DFT results

Task: estimate the r2SCAN+rVV10 with HSE06 band edges result for a tetragonal CrO2(100)/monoclinic ZrO2(110) Schottky contact (remark: this method failed a lab check: a barrier's change between two metals on one substrate).
Answer: electron barrier 3.63 eV and hole barrier 1.57 eV

Task: estimate the r2SCAN with HSE06 band edges result for a ScSe contact to H-terminated diamond(111) (remark: this method failed its lab check).
Answer: electron barrier 4.80 eV and hole barrier 0.50 eV

Task: estimate the r2SCAN with HSE06 band edges result for a HfRu contact to CdSe(10-10) (remark: this method failed its lab check).
Answer: electron barrier -0.08 eV and hole barrier 1.50 eV

Q: What does r2SCAN with hybrid band edges give for amorphous B1O0.6N0.6 on 4H-SiC (remark: a learned potential made the glass; this method failed a lab check: barrier for electrons)?
A: The electron barrier is 3.104 eV.

Q: What does r2SCAN+rVV10 with HSE06 band edges give for a Sb(0001) coating on wolframite-type InTaO4(010)?
A: The electron barrier is 2.16 eV.

Q: What does r2SCAN with HSE06 band edges give for a RuAl contact to 3C-SiC(001) (remark: this method failed its lab check)?
A: The electron barrier is 0.51 eV and the hole barrier is 1.71 eV.

Task: estimate the r2SCAN with HSE06 band edges result for LaSi2 on ZnTe(001) (remark: this method failed a lab check: a barrier's change between two contacts on one III–V crystal; this method failed a lab check: a barrier's change between two nitrides or other such compounds on Si or Ge).
Answer: electron barrier 0.61 eV and hole barrier 1.35 eV

Q: What does r2SCAN+rVV10 with HSE06 band edges give for a trigonal Sb2Te(0001)/orthorhombic BaZnF4(110) Schottky contact (remark: this method failed a lab check: a barrier's change between two metals on one substrate)?
A: The electron barrier is 2.99 eV and the hole barrier is 4.18 eV.

Q: What does r2SCAN+rVV10 with HSE06 band edges give for a tetragonal TaP(001)/rhombohedral MgPdF6(11-20) Schottky contact (remark: this method failed a lab check: a barrier's change between two metals on one substrate)?
A: The electron barrier is 0.82 eV and the hole barrier is 3.42 eV.

Task: estimate the r2SCAN+rVV10 with HSE06 band edges result for PtS2 monolayer supported on TiS2 (remark: this method failed a lab check: a barrier's change between two contacts, against spectra).
Answer: electron barrier 1.522 eV and hole barrier 1.128 eV

Task: estimate the r2SCAN with HSE06 band edges result for a TiSi2 contact to Si(111), with Ge segregation (remark: this method failed its lab check).
Answer: electron barrier 0.45 eV and hole barrier 0.67 eV

Task: estimate the r2SCAN with hybrid band edges result for an a-Ga0.9Sr0.1O1.45/GaN gate stack (remark: a learned potential made the glass; this method failed a lab check: barrier for electrons).
Answer: electron barrier 0.605 eV

Q: What does r2SCAN+rVV10 with HSE06 band edges give for a hexagonal MoN(10-11)/cubic Mg2Si(111) Schottky contact (remark: this method failed a lab check: a barrier's change between two metals on one substrate)?
A: The electron barrier is -0.04 eV and the hole barrier is 0.57 eV.

Task: estimate the r2SCAN+rVV10 with HSE06 band edges result for Fm-3m Al(110) on P-3m1 La2O3(01-11) (remark: this method failed a lab check: a barrier's change between two metals on one substrate).
Answer: electron barrier 1.48 eV and hole barrier 3.79 eV

Task: estimate the r2SCAN with HSE06 band edges result for an YAu contact to AlN(0001) (remark: this method failed its lab check).
Answer: electron barrier 2.74 eV and hole barrier 2.87 eV

Q: What does DFT-HSE06 give for Y in place of Ti at the interface of C49-TiSi2(010) on Si0.5Ge0.5(001) (1.62×10¹⁴ per cm²) (remark: an idealized interface; the same calculation in r2SCAN failed its lab check)?
A: The electron barrier is 0.47 eV and the hole barrier is 0.46 eV.

Task: estimate the r2SCAN+rVV10 with HSE06 band edges result for Fm-3m TaC(100) on Pnma CaSc2O4(001) (remark: this method failed a lab check: a barrier's change between two metals on one substrate).
Answer: electron barrier 1.34 eV and hole barrier 3.86 eV

Q: What does r2SCAN+rVV10 with HSE06 band edges give for a cubic CoSi(110)/cubic TiPtSn(110) Schottky contact (remark: this method failed a lab check: a barrier's change between two metals on one substrate)?
A: The electron barrier is 0.46 eV and the hole barrier is 0.74 eV.

Q: What does r2SCAN with hybrid band edges give for an a-BTaO4/WS2 monolayer gate stack (remark: a learned potential made the glass; this method failed its lab check)?
A: The electron barrier is 1.041 eV and the hole barrier is 3.39 eV.

Q: What does r2SCAN+rVV10 with HSE06 band edges give for a Zn(0001) coating on HfO2(210) (polar orthorhombic hafnia type)?
A: The electron barrier is 2.39 eV.

Q: What does r2SCAN with HSE06 band edges give for a LaGa2 contact to 6H-SiC(000-1) (remark: this method failed its lab check)?
A: The electron barrier is 2.03 eV and the hole barrier is 0.88 eV.

Q: What does r2SCAN with HSE06 band edges give for a LaNi3 contact to AlN(10-10) (remark: this method failed its lab check)?
A: The electron barrier is 2.54 eV and the hole barrier is 3.07 eV.

Task: estimate the r2SCAN+rVV10 with HSE06 band edges result for Fm-3m Pd(100) on C2/c Lu2SiO5(11-1) (remark: this method failed a lab check: a barrier's change between two metals on one substrate).
Answer: electron barrier 3.33 eV and hole barrier 3.19 eV

Task: estimate the DFT-r2SCAN result for interstitial H at the Pd(001)/GaN(0001) interface (1.42×10¹⁴ atoms/cm²) (remark: the cell has a built-in field; a lone dopant may differ; an idealized interface; this method failed its lab check on Si and Ge).
Answer: electron barrier 1.32 eV and hole barrier 1.03 eV